Simulation summary

compound  symmetry  system  method  remark  result
splitting of the germanium–oxygen bond of Ge(OH)₃-OSiH₃, a cluster mimicking the oxide formed from SiGe, by a water molecule in aqueous solution  -  1 further explicit water, in pure water, associative path  ωB97M-V/SMD//B3LYP-D4  this method missed its lab check  free energy of the pre-reaction complex with respect to the isolated reactants at 25 °C 16.6 kJ mol⁻¹; Gibbs free energy change for forming the intermediate adduct from the separated reactants at 25 °C 30.4 kJ mol⁻¹; ΔG(separated reactants → TS2) for Ge–O bond cleavage with 2 transfers of H at 25 °C 79.1 kJ mol⁻¹; Gibbs free energy of the product complex relative to the separated reactants at 25 °C 27.2 kJ mol⁻¹
Ga/Lu co-substituted AlN in the layered hexagonal phase, kept flat, with cation-site fractions of 16.7% and 16.7%, respectively  -  stress-free, one quasi-random Al32Ga8Lu8N48 cell  r2SCAN+rVV10  -  mean Bader net atomic charge on aluminum 2.51 e; mean Bader net atomic charge on gallium 1.68 e; mean Bader net atomic charge on lutetium 1.93 e; mean Bader net atomic charge on nitrogen -2.27 e
a-In–Ga–Zn–O with cation ratio In:Ga:Zn = 3:2:1  -  O atom (bonded to 3 In and 1 Ga; 3.86 Å from the defect) at interstitial H (charge +1; as a hydroxyl; nearest metals Ga at 2.5 Å, In at 2.7 Å, Zn at 2.8 Å, Ga at 3.1 Å and In at 3.1 Å)  HSE06 on r2SCAN geometries  such values missed their lab check; a learned potential made the glass; includes a lasting rearrangement of the glass  ¹⁷O NMR quadrupolar coupling parameter C_Q 3.39 MHz
(2×1)-reconstructed Si₀.₅Ge₀.₅(100) surface with each dimer atom terminated by one hydrogen atom  -  etch step (*Ge)(*Si)(*SiH)GeF + HF(g) → (*Ge)(*SiH)GeF2 + *SiH (HF breaking the Ge-Si back bond), at the Ge that starts bonded to F at 1.77, Si at 2.40, Si at 2.46 and Ge at 2.44 Å, whose 2.40 Å bond breaks, 1.22 nm² cell  transition-state theory on r2SCAN+rVV10  this method missed its lab check on barriers; one random arrangement of the alloy  base-10 logarithm of the reaction rate in s⁻¹ per unoccupied site, starting from the gaseous reactant at 1 Torr and 25 °C -17.1; base-10 logarithm of the reaction rate in s⁻¹ per unoccupied site, starting from the gaseous reactant at 1 Torr and 250 °C -8.5; base-10 logarithm of the reaction rate in s⁻¹ per unoccupied site, starting from the gaseous reactant at 1 Torr and 600 °C -3.8; log base 10 of the per-second reaction rate constant of the adsorbed species at 25 °C -16.4; log base 10 of the per-second reaction rate constant of the adsorbed species at 250 °C -4.1; log base 10 of the per-second reaction rate constant of the adsorbed species at 600 °C 2.6
amorphous InGaZnO₄ with 6.9 OH/nm²  -  loss peak (mostly the O-H stretch of hydrogen-bonded OH bonded to Ga and In) in the infrared difference spectrum (after less before, reacting groups only, field normal to the surface, 20 cm-1 line width) of the step O-H* + O-SiMe2(NMe2)* → (O)2SiMe2* + HNMe2 (earlier: SiMe2(NMe2)2 binds at O-H and loses NMe2 as HNMe2), 1.2 nm² cell  r2SCAN+rVV10  such values missed their lab check in r2SCAN+rVV10; one small patch, and a learned potential made the glass; the product may have lower forms  harmonic wavenumber 2553 cm⁻¹
NbC  Fm3̄m  B bound to the C vacancy, B next to 6 Nb, including the vacancy's formation, B taken from α-rhombohedral B, removed C referred to the pure element  RPBE on rescaled r2SCAN geometries  not checked against measurements; the defect's cell may have distorted, which slightly raises its energy  E_sol (no ZPE) 0.15 eV
otherwise clean GaSb(110)  -  reaction AsH3(g) + Cl* → AsH2* + HCl(g) (exchange with a surface group; the molecule's H atom bonds to the surface group's Cl atom, and the rest of the molecule stays on the surface) at a surface Ga atom, a neighbouring Sb bears H, 1.58 nm² cell  RPBE//r2SCAN+rVV10  not checked against measurements  activation energy from the adsorbed state 0.71 eV; transition-state energy relative to the separated reactants 0.59 eV; reverse activation energy from the adsorbed products 0.05 eV; overall energy barrier including desorption (largest rise from any state to a later one) 0.71 eV
the reaction Hdmap* → dmap* + H* on Al/Cu-terminated θ-CuAl2(101)  -  Hdmap: 1-dimethylamino-2-propanol, dmap: 1-dimethylamino-2-propoxide  r2SCAN+rVV10//rev-vdW-DF2  the same calculation in rev-vdW-DF2 missed its lab check  E_TS − E_IS, with the adsorbed reactant as initial state 0.41 eV; apparent activation energy relative to the gas-phase reactant -1.22 eV
MgO  -  rhodium at the magnesium position, charge 0, spin 1/2, about D4h symmetry, nucleus: Mg with 6 O at 2.09 to 2.13 Å, 2.98 Å from the atom with the most spin, mean of 8 alike  r2SCAN on HSE06 geometries  the isotropic part lacks core polarization  ²⁵Mg isotropic hyperfine coupling constant 0.45 MHz; ²⁵Mg axial hyperfine parameter b (A∥ = a + 2b) -0.14 MHz
HfO2  Pca21  Si on Hf's site next to Si on Hf's site, charge -1, spin 1/2, about C1 symmetry, nucleus: Si with 3 O at 1.65 to 1.69 Å, part of the defect and with the most spin  HSE06  this charge is never the stable one; the electron may be partly the host's own; the isotropic part lacks core polarization  smallest-magnitude principal value of the ²⁹Si hyperfine tensor -1452 MHz; ²⁹Si A-tensor principal component of second-largest magnitude -1453 MHz; silicon-29 hyperfine interaction along the principal axis of strongest coupling -1634 MHz
Hf-O hydrolysis step in acidic wet etching of HfO₂ (modeled by the HfF₃-OHf(OH)₃ cluster) with aqueous H₃O⁺  -  3 further explicit waters, etchant at 1 mol/L, hydrolysis  LC-ωPBE-D3(BJ)/SMD//B3LYP-D4  this method missed its lab check; includes the metal's uptake of water; the metal may hold too few waters; forms with a further bridge, which can be much lower, were left out  free energy of the pre-reaction complex with respect to the isolated reactants at 25 °C -148.1 kJ mol⁻¹; ΔG_TS relative to the free reactants for Hf–O bond scission at 25 °C -76.9 kJ mol⁻¹; Gibbs free energy of the product complex relative to the separated reactants at 25 °C -105.0 kJ mol⁻¹
Si-H bond cleavage in Si(OH)₃-H by HF in the presence of H₃O⁺ in water  -  3 further explicit waters, etchant at 1 mol/L, its parts already together, associative path  ωB97M-V/SMD//B3LYP-D4  this method missed its lab check  free energy of the pre-reaction complex with respect to the isolated reactants at 25 °C 25.3 kJ mol⁻¹; Gibbs energy of activation for TS1 measured from the separated reactants (Si-F formation and H transfer, 25 °C) 61.6 kJ mol⁻¹; Gibbs free energy change for forming the intermediate adduct from the separated reactants at 25 °C 47.7 kJ mol⁻¹; ΔG(separated reactants → TS2) for Si–H bond cleavage with transfer of H at 25 °C 72.9 kJ mol⁻¹; Gibbs free energy of the product complex relative to the separated reactants at 25 °C -87.6 kJ mol⁻¹